According to PBE, orthorhombic ZrCoH3 (space group No. 63) has a V/N of 8 Å3/atom.